When Bi2MnCl8 [No. 12] is calculated with r2SCAN+U+rVV10, the saturation magnetisation μ_0M_s is 0.21 T.
We ran r2SCAN+U on RaMn2F6 [No. 162] and found that its saturation magnetisation μ_0M_s is 0.75 T.
When wesselsite (SrCuSi4O10) is calculated with DFT (r2SCAN), the saturation magnetisation μ_0M_s is 0.055 T.
We ran r2SCAN+rVV10 on Fr6At2Br3 [No. 12] and found that its saturation magnetisation μ_0M_s is 0.014 T and its DOS spin polarization at EF is 62 %.
We ran r2SCAN+U on Sr2CrWO6 [No. 14] and found that its saturation magnetisation μ_0M_s is 0.19 T.
When CrMn2Ru [Fm-3m] is calculated with DFT (r2SCAN), the saturation magnetisation μ_0M_s is 0.86 T and the DOS spin polarization at EF is 71 %.
We ran DFT (r2SCAN) on CrRhAs2 [No. 31] and found that its saturation magnetisation μ_0M_s is 0.48 T and its DOS spin polarization at EF is 15 %.
When Co2Pt [No. 71] is calculated with DFT (r2SCAN), the saturation magnetisation μ_0M_s is 1.35 T and the DOS spin polarization at EF is -72 %.
When YScNpO6 [No. 163] is calculated with DFT (r2SCAN), the saturation magnetisation μ_0M_s is 0.094 T.
We ran DFT (r2SCAN) on MgCoGa [Imma] and found that its saturation magnetisation μ_0M_s is 0.37 T and its DOS spin polarization at EF is -32 %.
When Bi6CdNb3O18 [No. 1] is calculated with DFT (r2SCAN), the saturation magnetisation μ_0M_s is 0.029 T.
When SrCa7Co6Fe2O24 [No. 38] is calculated with r2SCAN+U, the saturation magnetisation μ_0M_s is 0.49 T and the DOS spin polarization at EF is 100 %.
We ran DFT (r2SCAN) on Co3Ni2 [R-3m] and found that its saturation magnetisation μ_0M_s is 1.51 T and its DOS spin polarization at EF is -67 %. In the lab, Ni0.4Co0.6 (alloy, fcc, Fm-3m) shows a saturation magnetisation of 1.4 T.
When Cs3LiU2Se6 [C2/m] is calculated with r2SCAN+rVV10, the saturation magnetisation μ_0M_s is 0.12 T and the DOS spin polarization at EF is 100 %.
We ran DFT (r2SCAN) on Na3Mn2CrSe6 [No. 12] and found that its saturation magnetisation μ_0M_s is 0.50 T and its DOS spin polarization at EF is 100 %.
When Co5Si3 [No. 193] is calculated with DFT (r2SCAN), the saturation magnetisation μ_0M_s is 0.63 T and the DOS spin polarization at EF is -53 %.